compound	symmetry	observed	method	formation energy from the elements [eV atom⁻¹]
inverse Heusler Fe2CoSi	F-43m	-	MACE-MPA-0 (a learned potential that was trained on PBE), at its own relaxed structure and not DFT's	-0.33
KEuSiS4	P21, monoclinic	-	GGA-PBE	-1.30
CsMnBr3 (caesium manganese bromide)	P63/mmc, hexagonal	-	LAK	-1.65
brucite Mg(OH)2	P-3m1	formation enthalpy -924.2 kJ/mol (298 K, crystalline)	optB88-vdW	-1.88
α-manganous sulfate	-	formation enthalpy -254.6 kcal/mol (298 K, evaluated from literature data)	HSEsol	-1.81
3R-copper aluminum dioxide	-	-	GGA-PBEsol	-2.11
cubic boron monophosphide	-	formation enthalpy -115.5 kJ/mol (cubic, 298 K)	rev-vdW-DF2	-0.45
α-ThC2	C2/c	formation enthalpy -117.2 kJ/mol (monoclinic, 298 K)	r2SCAN, corrected for spin-orbit coupling	-0.39